Calculated properties

- a-InGaZnO4 (low density, 4.75 g/cc), Ga atom (neighbours O at 1.80, 1.86 and 1.88 Å; nearest metal Zn at 2.79 Å; 1.78 Å from the defect) with the most spin in its sphere at an O vacancy (charge +1; the missing O was bonded to 2 In and 1 Ga; nearest metals Ga at 1.8 Å, In at 2.3 Å, In at 2.6 Å, Zn at 2.7 Å and Ga at 3.1 Å): LAK on r²SCAN geometries (remark: a learned potential made the glass; this form is never the stable one in HSE06) s-channel spin population in the atom's projector augmented-wave sphere 0.093 electrons, p-electron spin moment of the atom within its PAW sphere 0.095 electrons, d spin density integrated over the atom's PAW sphere 0.005 electrons
- amorphous In-Ga-Zn oxide (In:Ga:Zn = 1:3:2), O atom (neighbours Ga at 1.84 Å (which has 3 O), Zn at 1.94 Å (4 O), In at 2.07 Å (5 O); 2.95 Å from the defect) at an O vacancy holding one H (charge 0; as H on metal; the missing O was bonded to 3 Ga; nearest metals Ga at 1.8 Å, Ga at 1.8 Å, Ga at 2.0 Å, Ga at 3.5 Å and Zn at 3.5 Å): r²SCAN (remark: a learned potential made the glass; it may ionize in a larger cell; this form is never the stable one in HSE06) s-channel spin population in the atom's projector augmented-wave sphere 0.006 electrons, p-electron spin moment of the atom within its PAW sphere 0.043 electrons